First-principles data

Rh(111) slab with a single Zn-for-Rh substitution at 4.3 Å depth by rev-vdW-DF2 -> height h of Zn above the top atoms of the bare surface -4.35 angstrom, shift of Zn from its lattice site 0.01 angstrom, closest zinc–rhodium contact distance 2.69 angstrom, Bader charge of the zinc atom 0.45 e, largest host-lattice atomic displacement u_max 0.03 angstrom
gas-phase reaction Si(CH3)3(OCH3) + Si(CH3)(OSiH3)3 → Si(CH3)4 + Si(OCH3)(OSiH3)3, second reactant: a molecular model of a methyl; surface modeled: a low-k organosilicate by transition-state theory with Eckart tunneling on PBE0-D3(BJ)//ωB97X-D3(BJ) (remark: not checked against measurements) -> log10 k at 100 °C (high-pressure limit, k in cm³ molecule⁻¹ s⁻¹) -50.1, log10 k at 200 °C (high-pressure limit, k in cm³ molecule⁻¹ s⁻¹) -43.3, log10 k at 300 °C (high-pressure limit, k in cm³ molecule⁻¹ s⁻¹) -38.9, log10 k at 400 °C (high-pressure limit, k in cm³ molecule⁻¹ s⁻¹) -35.7
diffusion of the As interstitial or interstitialcy along the Σ19 (331)[1-10] symmetric tilt grain boundary in diamond-cubic Si, charge state 0 by HSE06 (remark: not checked against measurements) -> Em along [1-10] 0.73 eV
amorphous In-Ga-Zn oxide (In:Ga:Zn = 2:1:2), O atom (bonded to 1 In, 1 Ga and 1 Zn; 3.77 Å from the defect) at interstitial H (charge +1; as a hydroxyl; nearest metals Zn at 2.4 Å, In at 2.5 Å, Ga at 2.5 Å, Ga at 2.5 Å and Zn at 2.6 Å) by r2SCAN (remark: not checked against measurements; a learned potential made the glass; without the cell's charged background, about 0.2 eV higher per unit of positive charge; with the core hole its sign may differ) -> ΔEB(O 1s, initial state) with respect to the pristine-film O average -0.22 eV, O 1s binding energy shift without final-state effects, relative to the same atom in the absence of the defect 0.12 eV
ZrO2 + 12.5 at.% Lu (cation basis), orthorhombic Pbca, antipolar, with 3.12% of O sites empty to balance the dopant charge, stress-free, Zr28Lu4O62 SQS supercell, one configuration by r2SCAN (remark: not checked against measurements) -> energy relative to the polar o-phase (Pca2_1) -8.9 meV per formula unit
amorphous SiC:H with a hydrogen content of 42 at.% (simulation cell Si40C44H60), reaction Si-H + HF → Si-F + H2 of one molecule with one Si-H bond, at one 1.49 Å bond picked for a low transition state, with the attacked Si bonded to H at 1.49, C at 1.85, C at 1.93 and C at 1.97 Å, and the leaving H to 1 Si, with the molecule beside it, before it reacts by r2SCAN+rVV10 (remark: the glass is a bond-switching model) -> QTAIM charge of the attacked Si center 2.67 e, Bader charge of the leaving hydrogen -0.68 e, net Bader charge on the reacting molecule's F -0.79 e, QTAIM charge of the transferred H atom 0.72 e
an isolated pair of neutral Kr and Sb atoms, lowest electronic state found, spin-unrestricted by scalar-relativistic r2SCAN -> total spin squared ⟨S²⟩ at an interatomic distance of 0.3 Å 3.78, total spin squared ⟨S²⟩ at an interatomic distance of 0.35 Å 3.77, total spin squared ⟨S²⟩ at an interatomic distance of 0.4 Å 3.75, total spin squared ⟨S²⟩ at an interatomic distance of 0.45 Å 8.76, total spin squared ⟨S²⟩ at an interatomic distance of 0.5 Å 8.76, total spin squared ⟨S²⟩ at an interatomic distance of 0.6 Å 8.76
amorphous Si3N4 network, reaction Si-N + NH3 → Si-NH2 + H-N of one molecule with one Si-N bond, at one 1.65 Å bond selected for low transition-state and product energies, attacked Si coordinated by 4 N, leaving N by 3 Si, Si–N–Si angles of 118° and 132° to the breaking bond by r2SCAN+rVV10 (remark: barely checked against measurements; a learned potential made the glass; probably about 0.2 eV too low, to judge by coupled cluster on molecules; the attacked bond doesn't fully break) -> ETS (vs. free gas + empty glass) 0.58 eV, Ea (from the molecule's lowest state next to the bond) 1.33 eV
free-standing α-Al2O3(11-20) slab (corundum, R-3c) with 6 cation layers, indexing cell: 4.8 × 4.8 × 13.0 Å, surface substitution: O → 2 F, count on each face: 2 per 36 Å² cell by r2SCAN on r2SCAN+rVV10 geometries (remark: not checked against measurements) -> specific surface energy (mean of both faces, relative to the crystal and free HF and H2O at 0 K) -0.10 J/m2, energy relative to the bulk α (corundum, R-3c) phase and free HF and H2O at 0 K -18.2 meV per cation, energy of the exchange reaction between the bare film and HF, evolving H2O, per O replaced by 2 F (negative if exothermic) -2.650 eV, magnitude of the vacuum-level offset between the two faces 0.00 eV
zincblende GaAs, hydrogen–vacancy complex (H_i–Va_As), charge -1, spin 1/2, about C1 symmetry, nucleus: Ga with 4 As at 2.45 to 2.46 Å, 4.13 Å from the atom with the most spin by r2SCAN on HSE06 geometries (remark: this charge is never the stable one) -> Voronoi spin population of the atom 0.028 electrons
the gas-phase reaction SiMe(OMe)3 → SiMe(OMe)2 + OMe by a collision-limit estimate on ωB97M-V//PBE0-D3(BJ) (remark: not checked against measurements) -> upper bound on log10(k∞/s⁻¹) at 200 °C -37.4, upper bound on log10(k∞/s⁻¹) at 300 °C -27.5, upper bound on log10(k∞/s⁻¹) at 400 °C -20.6
C-doped tetragonal HfO2 (P42/nmc) with 3.12% of the cation sites substituted, stress-free, Hf31CO64 SQS supercell, one configuration by PBEsol (remark: not checked against measurements; the tetragonal cell is distorted, and is tetragonal only on average) -> ⟨ε∞⟩ 5.05
wurtzite GaN with Ca on 16.7% of the cation sites and Si on 16.7% of the cation sites, stress-free, one quasi-random Ga32Ca8Si8N48 cell, lowest unconstrained path found for polarization reversal in 48 formula units by r2SCAN+rVV10 -> transition-state cell volume normalised by the number of cation sites 23.91 Å³, (c/a)_TS 1.609, theoretical VBM–CBM gap (at the transition state) 1.73 eV
180°-twisted heterobilayer of PtSe2 atop HfSe2 with the stacking sequence AbC AcB, stacking listed bottom to top, anions in uppercase, layers strained to a common in-plane lattice constant by HSE06 on r2SCAN+rVV10 geometries (remark: not checked against measurements) -> theoretical VBM–CBM gap 1.14 eV
Ir(cyclo[CCH2CH2CHCHCH2CH2CH])(MeCp) adsorbed on Ir(111) precovered with 5.0 O per nm², 1.61 nm² cell by r2SCAN+rVV10//rev-vdW-DF2 (remark: the same calculation in rev-vdW-DF2 missed its lab check on clean surfaces) -> formation energy referenced to solid Ir and gas-phase CH4 and H2 13.11 eV, shift in adsorption energy vs. the clean surface (positive if weaker) 0.55 eV
I atom adsorbed on the Al-terminated RuAl(100) surface by detailed balance with unit sticking on optB88-vdW//rev-vdW-DF2 (remark: the same calculation in rev-vdW-DF2 missed its lab check on binding energies) -> log10 of the rate constant for desorption in s⁻¹ at 200 °C -19.3, log10 of the rate constant for desorption in s⁻¹ at 300 °C -13.5, log10 of the rate constant for desorption in s⁻¹ at 400 °C -9.5
cubic ordered Mg0.5Cd0.5Ag in Fm-3m, #225, r2SCAN-optimized geometry by LAK + Boltzmann transport with a constant mean free path (remark: the same calculation in r2SCAN missed its lab check) -> Hall carrier concentration nH at 295 K (from the magnitude of the mean RH) 10.3 ×10²² cm⁻³, carrier Hall mobility normalised to a mean free path of 1 nm at 295 K 0.652 cm²/(V s)
aqueous cleavage of the Si-H bond of Si(OSiH3)(SiH3)(OH)-H (a cluster model of silicon with oxygen) by OH⁻, associative pathway, 3 additional explicit waters, etchant concentration 1 mol/L by ωB97M-V/C-PCM//B3LYP-D4 (remark: this method missed its lab check; the change with temperature is unreliable) -> log₁₀(k_TST/s⁻¹) per bond (80 °C, [etchant] = 1 M) 6.9
the gas-phase ion-pair formation e⁻ + BeF2 → BeF⁺ + F⁻ + e⁻ by ωB97M-V//ωB97X-D3(BJ) (remark: not checked against measurements) -> minimum energy thermochemically required for the reaction at 0 K 12.78 eV
pristine Ru(0001), C atom (in C5H5; bonded to H and 2 C, and to 2 Ru of the surface) of the adsorbed product of the step RuCp2 → Ru(C5H5)* + C5H5*, areal coverage of 0.99 per square nanometer by PBEsol ΔSCF on r2SCAN+rVV10 geometries (remark: not checked against measurements; the product may have lower forms) -> C 1s CLS (reference: C bonded to H, 2 C and Ru in RuCp2 gas, adsorbate-free surface WF added) -0.46 eV
amorphous hydrogenated silicon nitride (SiN:H) with 20 atomic percent hydrogen (simulation cell Si44N62H26), one H2 molecule, deepest energy well in a single cell, centered 2.37 Å from the closest atom of the undisturbed matrix, with a closest H–H contact of 2.38 Å by r2SCAN on r2SCAN+rVV10 geometries (remark: not checked against measurements; the glass is a bond-switching model) -> E_sol (vs. free gas, < 0 if bound) -0.07 eV
a shorted capacitor of wurtzite AlN (0001) between Hf(0001) electrodes, 8 cation planes thick, hcp Hf strained to fit the film, single domain by TASK on r2SCAN+rVV10 geometries (remark: the same calculation in r2SCAN+rVV10 missed its lab check; an interface reacted; includes any change in the interface's bonding) -> Φn(P away from electrode) − Φn(P toward electrode) -0.44 eV
non-crystalline SiO2 with 4.1 surface OH groups per square nanometer, bis(ethylcyclopentadienyl)ruthenium adsorbed on a full inhibitor layer of trimethoxy(propyl)silane (bound by Si(nPr)(OMe)3 + H* → SiC5H13O2* + CH4O; 2.8 per nm²), less one molecule per cell,, supercell area of 1.45 nm² by optB88-vdW//r2SCAN+rVV10 (remark: not checked against measurements; one patch of a glass that a learned potential made; the slab has a lower form) -> energy of molecular adsorption, with negative values meaning bound -1.11 eV
diamond-cubic Ge in Fd-3m, #227, tin–boron complex (Sn_Ge–B_Ge), at the measured lattice, charge -1, C3v symmetry, local vibrational mode: the 2nd highest of 2, mainly a stretch of Sn-B by HSE06 -> ω_harm (64-site cell, 1 k-point) 525 cm^-1